{"compound": "wurtzite AlN", "space_group": "P63mc", "system": "Pd on Al's site, charge -1, spin 1, about Cs symmetry, nucleus: Pd with 4 N at 2.13 to 2.16 Å, part of the defect and with the most spin", "method": "PBEsol on HSE06 geometries", "remark": "transition-metal guests' couplings missed their lab check; the orbital term is left out, and may be large", "isotropic ¹⁰⁵Pd hyperfine coupling a [MHz]": 30.7, "axial ¹⁰⁵Pd hyperfine coupling b (A∥ = a + 2b) [MHz]": -10.5}